Calculated properties

GGA-PBE gives ordered Hf0.5Zr0.5O2 (P-4m2) (ε_[001] = -1%, uniaxial) a unit-cell edge length a of 3.612 Å, a unit-cell parameter c of 5.194 Å, a volumetric mass density of 8.178 g cm⁻³, a mean nearest-neighbor separation of 2.081 Å, a shortest Zr nearest-neighbour distance of 2.081 Å and a maximum distance from Zr to its first-shell neighbors of 2.081 Å. GGA-PBEsol predicts that CrGe2S3 (Immm) has a unit-cell edge length a of 3.674 Å, a unit-cell parameter b of 5.227 Å, a unit-cell parameter c of 11.07 Å, a volumetric mass density of 4.585 g cm⁻³, a mean nearest-neighbor separation of 2.546 Å and a shortest Ge nearest-neighbour distance of 2.603 Å. r²SCAN+D3(BJ) predicts that tellurium(II) bromide (P42/mnm) (at a pressure of 4 GPa) has a unit-cell edge length a of 7.455 Å, a unit-cell parameter c of 3.633 Å, a volumetric mass density of 4.727 g cm⁻³, a mean nearest-neighbor separation of 2.756 Å, a shortest Te nearest-neighbour distance of 2.756 Å and a maximum distance from Te to its first-shell neighbors of 2.756 Å. When TeBr2 (phase not stated) at ambient pressure is measured, the density is 5.24 g/cm³. GGA-PBEsol gives AlZr3Hf2 (R32) a unit-cell edge length a of 5.433 Å, a unit-cell parameter c of 14.82 Å, a volumetric mass density of 8.649 g cm⁻³ and a mean nearest-neighbor separation of 3.026 Å. r²SCAN gives SrCaTa2O6 (Imm2) (-2.4% biaxial strain in the (001) plane) a unit-cell edge length a of 5.518 Å, a unit-cell parameter b of 7.758 Å, a unit-cell parameter c of 5.802 Å, a volumetric mass density of 7.829 g cm⁻³, a mean nearest-neighbor separation of 2.103 Å and a shortest Sr nearest-neighbour distance of 2.507 Å. PBE+D3(BJ) gives ordered In0.75Ga0.25Te0.5Se0.5 (P3m1) (+1.6% (0001) biaxial strain) a unit-cell edge length a of 4.185 Å, a unit-cell parameter c of 16.53 Å, a volumetric mass density of 5.480 g cm⁻³, a mean nearest-neighbor separation of 2.722 Å, a shortest In nearest-neighbour distance of 2.642 Å and a maximum distance from In to its first-shell neighbors of 2.830 Å. GGA-PBEsol gives MgCd3S2Se2 (P3m1) a unit-cell edge length a of 4.196 Å, a unit-cell parameter c of 13.61 Å, a volumetric mass density of 4.670 g cm⁻³ and a mean nearest-neighbor separation of 2.535 Å. GGA-PBEsol gives ordered Hf0.5Zr0.5SiO4 (I-4m2) (+1.5% (001) biaxial strain) a unit-cell edge length a of 6.706 Å, a unit-cell parameter c of 5.933 Å, a volumetric mass density of 5.649 g cm⁻³, a mean nearest-neighbor separation of 1.730 Å, a shortest Zr nearest-neighbour distance of 2.159 Å and a maximum distance from Zr to its first-shell neighbors of 2.249 Å. GGA-PBEsol predicts that MoV2NbS6 (R3) (+1.5% (0001) biaxial strain) has a unit-cell edge length a of 5.739 Å, a unit-cell parameter c of 17.11 Å, a volumetric mass density of 4.931 g cm⁻³, a mean nearest-neighbor separation of 2.364 Å, a shortest Nb nearest-neighbour distance of 2.416 Å and a maximum distance from Nb to its first-shell neighbors of 2.476 Å. GGA-PBEsol predicts that Ni7Si4 (P-6m2) (+0.5% (0001) biaxial strain) has a unit-cell edge length a of 3.840 Å, a unit-cell parameter c of 9.668 Å, a volumetric mass density of 7.035 g cm⁻³, a mean nearest-neighbor separation of 2.292 Å, a shortest Si nearest-neighbour distance of 2.217 Å and a maximum distance from Si to its first-shell neighbors of 2.534 Å. GGA-PBE gives Ga3NO3 (R-3m) (ε_[11-20] = -1%, uniaxial) a unit-cell edge length a of 5.928 Å, a unit-cell parameter c of 14.80 Å, a volumetric mass density of 6.039 g cm⁻³, a mean nearest-neighbor separation of 1.941 Å, a shortest O nearest-neighbour distance of 1.929 Å and a maximum distance from O to its first-shell neighbors of 2.117 Å. GGA-PBEsol predicts that ordered LiTa0.5Nb0.5O3 (R-3) (+1.5% (0001) biaxial strain) has a unit-cell edge length a of 5.244 Å, a unit-cell parameter c of 13.58 Å, a volumetric mass density of 5.912 g cm⁻³, a mean nearest-neighbor separation of 1.995 Å, a shortest Nb nearest-neighbour distance of 1.984 Å and a maximum distance from Nb to its first-shell neighbors of 1.984 Å. GGA-PBEsol gives CoFeMn2 (P4/mmm) (ε_[001] = -1%, uniaxial) a unit-cell edge length a of 2.798 Å, a unit-cell parameter c of 5.537 Å, a volumetric mass density of 8.608 g cm⁻³, a mean nearest-neighbor separation of 2.409 Å, a shortest Fe nearest-neighbour distance of 2.404 Å and a maximum distance from Fe to its first-shell neighbors of 2.404 Å. GGA-PBE predicts that SnPbCs2Br6 (P4/mmm) has a unit-cell edge length a of 5.963 Å, a unit-cell parameter c of 11.92 Å, a volumetric mass density of 4.198 g cm⁻³ and a mean nearest-neighbor separation of 3.209 Å. r²SCAN gives ordered Ta0.5Nb0.5As0.5P0.5 (Imm2) (ε_[010] = -0.8%, uniaxial) a unit-cell edge length a of 3.373 Å, a unit-cell parameter b of 3.387 Å, a unit-cell parameter c of 11.62 Å, a volumetric mass density of 9.499 g cm⁻³, a mean nearest-neighbor separation of 2.556 Å and a shortest Ta nearest-neighbour distance of 2.557 Å. r²SCAN gives Co3FeNb2 (P63/mmc) a unit-cell edge length a of 4.889 Å, a unit-cell parameter c of 7.667 Å, a volumetric mass density of 8.757 g cm⁻³ and a mean nearest-neighbor separation of 2.496 Å.